Formula, System, Functional, Remark, Result
BH3 on partially silylated alpha-cristobalite SiO2(101) with 2.4 OSiMe3 and 2.4 OH per nm², "coverage 0.61 per nm², reacted: BCH6 (with CH3 from the surface, on Si)", ωB97M-V//r²SCAN+rVV10, "not checked against measurements; one of several forms of this termination; counts from the monomer, though the vapour can be largely dimers; other products may be lower", "reactive chemisorption energy, gas-phase reference (negative = exothermic) -0.75 eV"
(001) SrO/BaO superlattice in the rock-salt structure, "3 and 1 cation planes in turn, stress-free, space group P4/mmm, pseudocubic axes a ≤ b, single domain at 0 K and fixed strain", LDA, not checked against measurements; a very soft mode makes the permittivity uncertain normal to the layers; functionals disagree over twofold along one direction, average static permittivity ⟨εs⟩ 181; out-of-plane static dielectric constant 487; zero-frequency relative permittivity along a 27.6; total (electronic + ionic) dielectric constant along b 27.6; static dielectric constant along c 487
the reaction Al(N(CH3)2)F* → Al(N(CH3)2)* + F* on Al/Co-terminated CoAl(110), -, rev-vdW-DF2, -, "d(Al–F) at the transition state for the bond being cleaved 2.73 Å; rigid-slab imaginary frequency at the first-order saddle point, given as a positive number 121 1/cm; net atomic Bader charges summed over the adsorbate in the transition state 0.07 e; ZPE correction to the forward barrier -0.04 eV"
gas-phase reaction GaMe2(acac) → GaMe2 + acac, acac: acetylacetonato, CCSD(T)//PBE0-D3(BJ), not checked against measurements, bond dissociation enthalpy at 298 K 461.1 kJ mol⁻¹